First-principles data

We ran DFT (r2SCAN) on a substitutional tungsten impurity at the hafnium site paired with a substitutional strontium impurity at the hafnium site (W_Hf–Sr_Hf) in ordered Hf0.5Zr0.5O2 (space group Pc) (ordered alloy) (remark: the host may rearrange around Sr_Hf–W_Hf(+2)) and found that its metastable transition level ε(+/2+) measured from the VBM is 0.16 eV.
We ran DFT (r2SCAN) on a substitutional tellurium impurity at the phosphorus site paired with a substitutional magnesium impurity at the gallium site (Te_P–Mg_Ga) in cubic gallium(III) phosphide and found that its binding energy for (Mg_Ga–Te_P)^{×} from Mg_Ga′ + Te_P^{•} (energy released on pairing) is 0.48 eV.
When Sr2IrGe (space group R3m) is calculated with r²SCAN+rVV10, the Ir–Ge nearest-neighbor distance is 2.47 angstrom, the Sr–Ge nearest-neighbor distance is 3.22 angstrom and the Sr–Ir nearest-neighbor distance is 3.22 angstrom.
When a nitrogen-on-germanium antisite defect (N_Ge) in orthorhombic zinc germanium nitride (space group Pna2_1) is calculated with r²SCAN with HSE06 band edges, the zero-phonon energy for hole capture at a centre of charge 0 is 1.77 eV, the E_rel (h⁺ capture at q = 0) is 0.45 eV, the mean phonon energy ħω for hole capture at q = 0 is 53 meV, the lower bound on the Huang–Rhys factor S for hole capture in charge state 0 is 8.3, the classical hole capture barrier from the configuration coordinate diagram (initial charge 0) is 0.98 eV and the vertical emission energy for radiative hole capture by the 0 state is 1.32 eV.